Crystal  Space group  Functional  Remark  Highest zone-center phonon frequency [cm⁻¹]
rhombohedral In<sub>2</sub>SeS  #160  PET-OMAD-S+D3(BJ) (machine-learned potential)  without LO-TO splitting  284
trigonal NbMoCN  #156  SevenNet-0 (machine-learned potential)  without LO-TO splitting  653
RbFe2Bi2  I4/mmm  PBEsol  without LO-TO splitting  236
HfSnS4  Imma  PET-MAD-S 1.6 (machine-learned potential)  without LO-TO splitting  334